| Formula | Space group | Case | Method | Result |
|---|---|---|---|---|
| MgSc2Pd3 | P4/mmm | at 2.5 GPa | r2SCAN | volume 16.9 Å³ per atom |
| InAlTe3 | C2/m | - | rVV10 | volume 34.4 Å³ per atom |
| NaAg3HfSe4 | P-43m | - | r2SCAN | static dielectric constant 6.9 |
| Ru5Cu3 | P-6m2 | - | PBEsol+SOC | calculated band gap 0.00 eV |